DFT results

compound, space group, case, functional, remark, result
Zr3TiS5Se3, P3m1, "sulfur-site chlorine (site 5 of 5), doped with 6.67% chlorine", rVV10, doubtful, net magnetic moment of the simulation cell (spin only) 0.992 Bohr magnetons; maximum site-projected spin moment 0.274 Bohr magnetons
ordered Sn0.5Ge0.5O2, I-4m2, "tin-site bismuth, sublattice concentration 1/5", r2SCAN meta-GGA, doubtful, net magnetic moment of the simulation cell (spin only) 0.969 Bohr magnetons
Na4Cl3Br, Immm, "Mg substituting for Na (site 1 of 3), under -0.75% of biaxial strain in the (100) plane, 25% Mg", r2SCAN meta-GGA, "doubtful: the moment doesn't fit the electron count, so bands are partly filled on this k-mesh", net magnetic moment of the simulation cell (spin only) 0.823 Bohr magnetons; maximum site-projected spin moment 0.151 Bohr magnetons
chalcopyrite MgSiN2, I-42d, "neutral silicon antisite on the nitrogen site, 32-atom host supercell", r2SCAN meta-GGA, -, net magnetic moment of the simulation cell (spin only) 1 Bohr magnetons; maximum site-projected spin moment 0.242 Bohr magnetons
MoSTe, -, "tellurium-site bromine in a sheet, sublattice concentration 1/12", GGA-PBEsol, doubtful, net magnetic moment of the simulation cell (spin only) 0.448 Bohr magnetons; maximum site-projected spin moment 0.073 Bohr magnetons
tetragonal Sr2NiWO6, -, "oxygen-site nitrogen (6-fold site), doped with 16.7% nitrogen", GGA-PBEsol, -, net magnetic moment of the simulation cell (spin only) 1 Bohr magnetons; maximum site-projected spin moment 0.775 Bohr magnetons
CsRbO6Cl2, R3m, "Se substituting for Cl (site 2 of 2), 1 in 6", GGA-PBE, -, net magnetic moment of the simulation cell (spin only) 1 Bohr magnetons; maximum site-projected spin moment 0.145 Bohr magnetons
rock salt NaBr, Fm-3m, "bromine-site sulfur, sublattice concentration 1/16", AM05, -, net magnetic moment of the simulation cell (spin only) 1 Bohr magnetons; maximum site-projected spin moment 0.453 Bohr magnetons
Li2NbBiO6, R3, "neutral lithium antisite on the niobium site, 40-atom host supercell", vdW-DF, -, net magnetic moment of the simulation cell (spin only) 4 Bohr magnetons; maximum site-projected spin moment 0.689 Bohr magnetons
BiSb5Te6, P3m1, "antimony-site germanium (site 5 of 5), doped with 20% germanium", PBE+D3(BJ), doubtful, net magnetic moment of the simulation cell (spin only) 0.105 Bohr magnetons; maximum site-projected spin moment 0.013 Bohr magnetons
Sr2RuHfO6, I4/m, "oxygen-site fluorine (4-fold site), doped with 8.33% fluorine", AM05, -, net magnetic moment of the simulation cell (spin only) 2.904 Bohr magnetons; maximum site-projected spin moment 0.820 Bohr magnetons
Mg3BN3, P63/mmc, "Zn substituting for B, 1 in 8", r2SCAN meta-GGA, -, net magnetic moment of the simulation cell (spin only) 1 Bohr magnetons; maximum site-projected spin moment 0.121 Bohr magnetons